DFT results

ZrNiP (P-6m2) | PBEsol | mean atomic volume 14.4 Å³ per atom
HfRuI6 (#162), -1.5% isotropic strain within the (0001) plane | HSE06+D3 | mean atomic volume 36.9 Å³ per atom
AgCdAlTe3 (#8) | PBEsol | mean atomic volume 31.3 Å³ per atom
Ga3AlP3Sb (Amm2) | vdW-DF2 | mean atomic volume 25.0 Å³ per atom
CsTlSnF6 (#149) | PBEsol | mean atomic volume 23.4 Å³ per atom
CsRb3K2Tl2Te4 (#6) | HSE06 | mean atomic volume 48.0 Å³ per atom
Be2AsN3 (#36), P = 10 GPa | HSE06 | mean atomic volume 8.2 Å³ per atom
Tl2Se (#164) | optB86b-vdW | mean atomic volume 32.1 Å³ per atom